First-principles data

rev-vdW-DF2//r2SCAN+rVV10 predicts that an inhibitor layer of tris(dimethylamino)(methyl)silane (bound by SiMe(NMe2)3 → SiC7H20N3* + ½ H2) on clean copper (111) surface (in-plane cell area 1.48 nm²) (remark: r2SCAN+rVV10 missed its lab check on layers' densities and losses; the full layer is unfavourable at 200 °C and 100 Pa; this layer may not form) has a saturation coverage, until sites run out or further molecules gain over 0.5 eV less than the first of 2.7 molecules per nm².
HSE06-D3(BJ)//r2SCAN+rVV10 gives an inhibitor layer of trichloro(propyl)silane (bound by Si(nPr)Cl3 + H* → SiC3H7Cl2* + HCl) on methylated amorphous SiO$_2$ as a model for SiOCH, with 2.8 Si–CH$_3$ nm⁻² and 1.4 OH nm⁻² (in-plane cell area 1.45 nm²) (remark: r2SCAN+rVV10 missed its lab check on layers' densities and losses; another form might fill its gaps; one patch of a glass that a learned potential made; the slab may have a lower form; this layer may not form) a saturation coverage, until sites run out or further molecules gain over 0.6 eV less than the first of 0.7 molecules per nm².
RPBE//r2SCAN+rVV10 predicts that an inhibitor layer of 3-hexyne (bound by hexyne → C6H9* + ½ H2) on clean ruthenium (0001) surface (in-plane cell area 1.57 nm²) (remark: r2SCAN+rVV10 missed its lab check on layers' densities and losses) has a saturation coverage, until sites run out or further molecules gain over 2.0 eV less than the first of 2.5 molecules per nm².
optB88-vdW//r2SCAN+rVV10 predicts that an inhibitor layer of pyrrole (bound by pyrrole + OH* → C4H4N* + H2O) on amorphous Al$_2$O$_3$ with 7.2 OH/nm² (in-plane cell area 1.11 nm²) (remark: r2SCAN+rVV10 missed its lab check on layers' densities and losses; one patch of a glass that a learned potential made; sensitive to the site; the slab has a lower form; this layer may not form) has a saturation coverage, until sites run out or further molecules gain over 0.6 eV less than the first of 2.7 molecules per nm².
RPBE//r2SCAN+rVV10 gives an inhibitor layer of hexafluoroacetylacetone (enol) (bound by Hhfac → C5HO2F6* + ½ H2) on clean molybdenum (110) surface (in-plane cell area 1.54 nm²) (remark: r2SCAN+rVV10 missed its lab check on layers' densities and losses) a saturation coverage, until sites run out or further molecules gain over 2.0 eV less than the first of 2.0 molecules per nm².
rev-vdW-DF2//r2SCAN+rVV10 gives an inhibitor layer of aniline (bound by aniline + Cl* → C6H6N* + HCl) on Si(100)-(2×1), with one Cl on each dimer atom (1.18 nm² cell) (remark: r2SCAN+rVV10 missed its lab check on layers' densities and losses; this layer may not form) a saturation coverage, until sites run out or further molecules gain over 0.5 eV less than the first of 3.4 molecules per nm².
r2SCAN+rVV10 gives an inhibitor layer of chlorotrimethylsilane (bound by SiMe3Cl + H* → SiC3H9* + HCl) on amorphous Si3N4 with 4.3 NH2 and 4.3 NH per nm² (1.16 nm² cell) (remark: this method missed its lab check on layers' densities and losses; one patch of a glass that a learned potential made; the full layer is unfavourable at 200 °C and 100 Pa; the slab has a lower form; this layer may not form) a saturation coverage, until sites run out or further molecules gain over 0.5 eV less than the first of 2.6 molecules per nm².
optB88-vdW//r2SCAN+rVV10 predicts that an inhibitor layer of acetic acid (bound by AcOH + OH* → C2H3O2* + H2O) on amorphous HfO$_2$ with 6.7 OH/nm² (in-plane cell area 1.19 nm²) (remark: r2SCAN+rVV10 missed its lab check on layers' densities and losses; one patch of a glass that a learned potential made) has a saturation coverage, until sites run out or further molecules gain over 1.0 eV less than the first of 6.7 molecules per nm².